First-principles data

[PBEsol on r2SCAN geometries] added In atom in a-HfO₂, charge +3, mean over cells (remark: not checked against measurements; a learned potential made the glass; a lower path may be missing): overall barrier to travel 10 Å from the most stable position = 3.40 eV
[HSE06 on r2SCAN geometries] amorphous ternary oxide containing indium and zinc in a mole ratio of 1 to 2, O atom (bonded to 1 In and 3 Zn; 2.90 Å from the defect) (the higher in coupling of 2 such) at an O vacancy holding two H (charge +2; as one H on metal and a hydroxyl; the missing O was bonded to 1 In and 3 Zn; nearest metals Zn at 1.9 Å, Zn at 2.0 Å, In at 2.2 Å, Zn at 2.2 Å and Zn at 2.8 Å) (remark: such values missed their lab check; a learned potential made the glass): ¹⁷O quadrupole coupling constant (C_Q) = -1.37 MHz